First-principles data

1. YScIn2N4 [Cmmm]: MACE-MPA-0 (machine-learned potential) shear modulus (Hill average) 108.7 GPa, Young's modulus (Hill average) 268.7 GPa, Poisson's ratio (Hill average) 0.236, longitudinal speed of sound in a polycrystal 6.870 km/s, transverse speed of sound in a polycrystal 4.038 km/s, elastic Debye temperature 565.8 K
2. Li2CdSiSe2Te2 [Fmm2]: PBEsol shear modulus (Hill average) 12.26 GPa, Young's modulus (Hill average) 32.71 GPa, Poisson's ratio (Hill average) 0.334, longitudinal speed of sound in a polycrystal 3.321 km/s, transverse speed of sound in a polycrystal 1.659 km/s